First-principles data

amorphous ternary oxide containing indium and gallium in a mole ratio of 2 to 1, O atom (bonded to 2 In and 2 Ga; to 3 In and 1 Ga without the defect; 2.69 Å from the defect) at interstitial H (charge +1; as a hydroxyl; nearest metals Ga at 2.3 Å, Ga at 2.5 Å, In at 2.7 Å, In at 3.1 Å and In at 3.3 Å) / r2SCAN meta-GGA (remark: such values missed their lab check; a learned potential made the glass; includes a lasting rearrangement of the glass) / ¹⁷O quadrupolar coupling constant C_Q: -1.76 MHz / electric field gradient asymmetry parameter: 0.65
monoclinic hafnium oxide, defect pair of C incorporated on the O sublattice and C incorporated on the O sublattice, charge +1, spin 1/2, on the O site with 3 Hf at a mean 2.08 Å and the O site with 3 Hf at a mean 2.08 Å, about C1 symmetry, nucleus: Hf with 6 O at 2.04 to 2.25 Å and 1 C at 2.33 Å, 3.25 Å from the atom with the most spin / HSE06 hybrid DFT / net unpaired spin inside the atomic Voronoi polyhedron: 0.052 electrons / atomic s spin population ρ_s (PAW sphere): 0.002 electrons / p contribution to the site's PAW-sphere spin magnetisation: 0.003 electrons / d-orbital spin population in the atom's PAW sphere: 0.046 electrons
the reaction CHCCHCCH* → CHCCH* + CHC* on Mo(110) / harmonic transition-state theory on RPBE//rev-vdW-DF2 (remark: the barrier may be too low, as DFT didn't follow the whole path) / log10 of the forward rate coefficient in s⁻¹ at 200 °C: 1.3 / log10 of the forward rate coefficient in s⁻¹ at 300 °C: 3.4 / log10 of the forward rate coefficient in s⁻¹ at 400 °C: 4.8 / log10 of the backward rate constant in site⁻¹ s⁻¹ at 300 °C and unit coverages: 0.3
third transition state in the aqueous cleavage of the Sn-O bond of Sn(OH)3-OSn(OH)2CH3 (a cluster model of a tin-oxo resist) by H2O2 (keeping its O-O bond), 3 further explicit waters, etchant at 1 mol/L, a path on which the metal first binds the new group; at this point: Sn-O breaks / ωB97M-V/SMD//B3LYP-D4 / Wiberg bond order (WBO) of the tin–oxygen bond to the leaving group: 0.04 / IAO-derived charge of the tin center: 1.92 e / q_IAO(leaving O): -0.87 e